DFT results

formula, symmetry, system, theory, result
RuNiAl2, P4/mmm, "(110) surface, 4.2 Å film", DFT (PBEsol), density of states within about 0.2 eV of the Fermi level 0.874 states/eV per atom
(0001) hcp La surface, -, film thickness 6.0 Å, DFT-LDA, density of states within about 0.2 eV of the Fermi level 1.561 states/eV per atom
LaAlGe, -, "(110)-oriented film, ca. 8 Å thick, outermost aluminum exchanged for tin", DFT (r2SCAN), density of states within about 0.2 eV of the Fermi level 0.458 states/eV per atom
WC-type CrC, -, -, optB88-vdW, density of states within about 0.2 eV of the Fermi level 0.312 states/eV per atom; mean Fermi velocity 3.818 10⁵ m/s